{"compound": "MgZnS2", "space_group": "#122", "system": "temperature: 300", "method": "Boltzmann equation in the hybrid HSE06", "direction-averaged lattice thermal conductivity κ_lat at 300 K from the HSE06 phonon BTE [W/(m K)]": 14.73, "smallest eigenvalue of the HSE06 κl tensor at 300 K [W/(m K)]": 14.3, "HSE06 Boltzmann-transport lattice thermal conductivity anisotropy (highest/lowest direction) at 300 K": 1.08, "average phonon linewidth-to-frequency ratio at 300 K from the Boltzmann transport equation with HSE06 [%]": 0.98, "κC/(κP + κC) at 300 K (phonon BTE, HSE06) [%]": 1.35}